Computed values

According to rev-vdW-DF2, an ordered monolayer of the carboxylic acid C3H6O2 (R-COOH → RCOO* + ½ H2, R = ethyl) on clean Cu(100) single-crystal surface (remark: not checked against measurements; a small difference, which magnifies errors) has a reaction energy per additional molecule as coverage goes from 3.94 to 4.51 nm⁻² (negative if favourable) of -1.2 eV and a reaction energy per additional molecule as coverage goes from 4.51 to 5.26 nm⁻² (negative if favourable) of -1.1 eV.

According to HSE06-D3(BJ)//r²SCAN+rVV10, an inhibitor layer of ethanol (bound by EtOH + OH* → C2H5O* + H2O) on amorphous SiO2 with 4.1 OH per nm² (1.45 nm² cell) (remark: r2SCAN+rVV10 missed its lab check on layers' densities and losses; one patch of a glass that a learned potential made; the slab has a lower form; this layer may not form) has a mean reaction energy of the molecules added between 0 and 0.7 per nm² of -0.23 eV, a mean reaction energy of the molecules added between 0.7 and 1.4 per nm² of -0.19 eV, a mean reaction energy of the molecules added between 1.4 and 2.1 per nm² of -0.14 eV, a mean reaction energy of the molecules added between 2.1 and 2.8 per nm² of -0.04 eV, a mean reaction energy of the molecules added between 2.8 and 3.4 per nm² of 0.00 eV and a mean reaction energy of the molecules added between 3.4 and 4.1 per nm² of 0.39 eV.